1. Zr6FeRu5 (Immm): DFT-r2SCAN density of states at the Fermi level 0.31 per eV per atom
2. Ag4Sb (I4/m): DFT-r2SCAN interband part of Im ε(ω) at a photon energy of 3 eV 9.2, interband part of Im ε(ω) at a photon energy of 5 eV 5.1
3. MgRu2Ge2 (P4/mbm): DFT-r2SCAN abs. cross section per particle volume (small sphere in water, 400–700 nm) 17 μm²/μm³, abs. cross section per particle volume (small sphere in water, 700–1350 nm) 6.9 μm²/μm³
4. C18H24N10O12Zn (P-1): r²SCAN+rVV10 computed Eg 3.01 eV